Calculations on AgTi2As3 (P-4m2) with rSCAN yield an E$_{f}$ of -0.5 eV per atom. With SCAN+rVV10, we obtain for ZrPt$_{2}$Se$_{5}$Te (Cm) an E$_{f}$ of -0.7 eV per atom. Calculations on SrMg2P2O8 (R-3) with r2SCAN+D3(BJ) yield an E$_{f}$ of -3.0 eV per atom. Calculations on ordered Cd$_{0.75}$Zn$_{0.25}$Se$_{0.5}$Te$_{0.5}$ (P3m1) with DFT-LDA yield an E$_{f}$ of -0.4 eV per atom. With DFT (PBEsol), we obtain for ReAlPb intermetallic (I4mm) an E$_{f}$ of 0.4 eV per atom. Calculations on ZnGeSe3 (R-3) with DFT-LDA (remark: doubtful: it relaxed to a cell whose proportions differ from the given one's by over 8%) yield an E$_{f}$ of -0.2 eV per atom. Calculations on Ba2Ag3In (Cm) with PET-OMat-S (machine-learned potential) yield an E$_{f}$ of -0.3 eV per atom. Calculations on CdNi2AuN (P4/mmm) with DFT (r2SCAN) yield an E$_{f}$ of 0.2 eV per atom. Calculations on BeMn$_{3}$Se$_{4}$ (beryllium manganese selenide) (R3m) with AM05 (remark: not the ground state; doubtful: it includes the strain energy of another functional's geometry) yield an E$_{f}$ of -0.3 eV per atom. Calculations on MgIn2O4 (Cmcm) with DFT-LDA (remark: doubtful: it includes the strain energy of another functional's geometry) yield an E$_{f}$ of -2.2 eV per atom. With PET-OMAD-S+D3(BJ) (machine-learned potential), we obtain for Ba$_{3}$As$_{2}$P (P$\bar{6}$2m) an E$_{f}$ of -1.1 eV per atom. Calculations on ZnIn2SiN4 (I-42m) with DFT (PBEsol) yield an E$_{f}$ of -0.4 eV per atom. Calculations on SrPd$_{2}$GeP (I4mm) with BEEF-vdW (remark: doubtful: it includes the strain energy of another functional's geometry) yield an E$_{f}$ of -0.7 eV per atom. Calculations on ordered In$_{0.25}$Ga$_{0.5}$Al$_{0.25}$As (I$\bar{4}$2m) with DFT (PBEsol) yield an E$_{f}$ of -0.3 eV per atom. With DFT (PBEsol), we obtain for Mn3Pt2 (P4/mmm) (remark: not the ground state; doubtful) an E$_{f}$ of -0.1 eV per atom. With DFT-LDA, we obtain for Be3HgTe4 (P-43m) (remark: doubtful: it includes the strain energy of another functional's geometry) an E$_{f}$ of -0.2 eV per atom. Calculations on V$_{4}$InC$_{2}$As (P$\bar{6}$m2) with WC yield an E$_{f}$ of -0.5 eV per atom. With DFT-LDA, we obtain for VTiSi (vanadium titanium silicide) (I4/mmm) (remark: doubtful: it includes the strain energy of another functional's geometry) an E$_{f}$ of -0.4 eV per atom. With DFT (PBEsol), we obtain for Cs2Rb2AuBr3 (Cmmm) an E$_{f}$ of -1.4 eV per atom. With DFT (r2SCAN), we obtain for MnCuAl intermetallic (P4/nmm) an E$_{f}$ of -0.1 eV per atom. With optB88-vdW, we obtain for MgScZr$_{2}$ intermetallic (Pmm2) (remark: doubtful: it includes the strain energy of another functional's geometry) an E$_{f}$ of 0.0 eV per atom. Calculations on K$_{2}$ScSbTe$_{3}$S (Pm) with vdW-DF2 (remark: doubtful: it includes the strain energy of another functional's geometry) yield an E$_{f}$ of -1.1 eV per atom. Calculations on MgY$_{3}$O (magnesium yttrium oxide) (Pm$\bar{3}$m) with DFT-LDA yield an E$_{f}$ of -1.4 eV per atom. Calculations on Be$_{2}$Zn$_{3}$S$_{3}$Te$_{2}$ (R3m) with r2SCAN+SOC (remark: doubtful: it includes the strain energy of another functional's geometry) yield an E$_{f}$ of -0.7 eV per atom.